Simulation summary

At the HSE level, MgYPdRh (space group F-43m) shows a computed E_gap of 0.00 eV.
According to GW (G0W0@r2SCAN), ZnScAlSe3Te (space group P1) has a computed E_gap of 2.64 eV.
At the GGA-PBEsol level, Sc4La3BiO12 (space group P1) ((001) plane strained biaxially by -2%) shows a minimum optical phonon frequency ω_min at the Γ point (imaginary modes negative) of 33.80 cm-1, a direction-averaged optical dielectric constant of 5.436 and an orientationally averaged refractive index in the long-wavelength limit of 2.332.
According to mBEEF, Zr2AlO (space group P63/mmc) (remark: doubtful: it includes the strain energy of another functional's geometry) has a formation energy from the elements of -1.53 eV/atom.
At the SevenNet-0 (machine-learned potential) level, Zr2GaSb3 (space group P-4m2) shows a C44 of 2.96 GPa, a νH of 0.426, a vL (polycrystal) of 3.850 km s⁻¹, a shear sound speed (polycrystalline) of 1.383 km s⁻¹ and a Debye characteristic temperature from elastic data of 164.8 K.
According to PET-OMat-S+D3(BJ) (machine-learned potential), chalcostibite CuSbS2 (space group Pnma) (+2.4% biaxial strain in the (100) plane) has a strain energy of 8.945 meV atom⁻¹ and a mean in-plane normal stress in the tension-positive convention of 2.826 GPa.
At the PET-OMat-S (machine-learned potential) level, TaNiGe2 (space group P4/mmm) shows an average volume per atom of 14.9 A^3/atom.
At the HSE level, TiNiPd2 (space group P4/mmm) shows a bulk modulus B of 201 GPa.
According to HSE, CdO (space group Pm-3m) has a computed E_gap of 0.00 eV. As measured, CdO (Fm-3m) has an optical gap of 2.5 eV.
At the HSE level, Ga4AlPAs4 (space group R3m) ((0001) plane strained biaxially by -0.75%) (remark: without LO-TO splitting) shows a highest optical phonon frequency at Γ of 442 cm-1.
According to HSE, MgSnAs2 (space group Pna21) (lattice parameters set to MgGeAs2 values) has a minimum optical phonon frequency ω_min at the Γ point (imaginary modes negative) of 32.54 cm-1.
According to r²SCAN, Ca4AsPF2 (space group Pmm2) has a mean interatomic distance between arsenic and its 7 nearest neighbouring atoms of 2.984 Å.
According to HISS, HfZr2Ru3Fe3Si3 (space group Imm2) has a computed E_gap of 2.17 eV.
According to HSE, V4Ni (space group C2/m) (lattice parameters set to V4Rh values) has a computed E_gap of 0.00 eV.
At the HSE level, Y2Te3 (space group R-3c) (remark: doubtful: it includes the strain energy of another functional's geometry) shows a formation energy from the elements of -1.66 eV/atom.
According to PET-OMat-S (machine-learned potential), NaSbS2 (space group Pm) has a VRH shear modulus G of 14.91 GPa, a polycrystalline Young's modulus (Hill) of 36.51 GPa, a νH of 0.224, a vL (polycrystal) of 3.472 km s⁻¹, a shear sound speed (polycrystalline) of 2.071 km s⁻¹ and a Debye characteristic temperature from elastic data of 233.6 K.
At the r2SCAN+rVV10 level, ZrPtSe2Te2 (space group P3m1) shows an average volume per atom of 25.8 A^3/atom.
According to PET-MAD-S 1.6 (machine-learned potential), Pt3IrSi2 (space group P-4m2) has a minimum optical phonon frequency ω_min at the Γ point (imaginary modes negative) of 95.32 cm-1.
According to GGA-PBEsol, Y2TeSe (space group R3m) (+1.5% uniaxial strain along [11-20], other dimensions held) has a density of states N(E) averaged over approximately EF ± 0.2 eV of 0.198 states/eV per atom, a strain energy of 2.053 meV atom⁻¹ and an applied uniaxial stress (σ > 0 for tension) of 1.709 GPa.
At the GGA-PBEsol level, BSi2As (space group I-42d) shows a formation energy from the elements of -0.06 eV/atom.
According to optPBE-vdW, Zr3Se4Te2 (space group P3m1) has a formation energy from the elements of -1.23 eV/atom.
At the MACE-MPA-0 (machine-learned potential) level, CoGe4 (space group Ccce) (remark: doubtful) shows a formation energy from the elements of -0.05 eV/atom.
At the HISS+SOC level, InGa4As5 (space group I-4) (on the lattice of InGa4P5) shows a computed E_gap of 2.00 eV. In the lab, Ga0.8In0.2As (alloy, F-43m) shows a band gap of 1.13 eV (film, 300 K, direct; epitaxial single crystal on (100) GaAs, n = 1e17-1e18 cm-3, electroreflectance).
According to optB86b-vdW, In2Ga4AsP3BiSb (space group C2) (remark: doubtful: it includes the strain energy of another functional's geometry) has an In2Ga4AsP3Sb2–In2Ga4AsP3Bi2 mixing energy (C2 endmembers as reference) of 2.381 meV atom⁻¹.
At the GGA-PBEsol level, ZrRh (space group Pnma) shows a computed E_gap of 0.00 eV. In the lab, ZrRh (phase not stated) shows a band gap of 0 eV (a metal, no gap).
At the GGA-PBEsol level, rock-salt CdS (space group Fm-3m) (+3% biaxial strain in the (111) plane) shows a strain energy of 13.88 meV atom⁻¹ and a mean in-plane normal stress in the tension-positive convention of 3.675 GPa.
According to DFT-LDA, Hf2SnSe6 (space group P-3m1) ((0001) plane strained biaxially by +1%) has an average volume per atom of 24.2 A^3/atom.
According to GGA-PBEsol, defect chalcopyrite HgAl2Te4 (remark: without LO-TO splitting) has a highest optical phonon frequency at Γ of 327 cm-1.
At the PET-MAD-S 1.6+D3(BJ) (machine-learned potential) level, InAl4P4Sb (space group R3m) shows a bulk modulus B of 71 GPa.
At the AM05 level, Mg4Te3S (space group P-43m) shows a formation energy from the elements of -0.90 eV/atom.
At the r²SCAN level, RbCsPb2As2 (space group C2/m) (remark: without LO-TO splitting) shows a highest optical phonon frequency at Γ of 177 cm-1.
According to GGA-PBEsol, LaCu4In (space group Cmmm) has a density of states N(E) averaged over approximately EF ± 0.2 eV of 0.544 states/eV per atom, a VRH shear modulus G of 40.94 GPa, a polycrystalline Young's modulus (Hill) of 108.4 GPa, a free-carrier plasma energy averaged over all directions of 4.729 eV, a (ρλ)_avg over directions of 11.57 10⁻¹⁶ Ω m² and a νH of 0.324.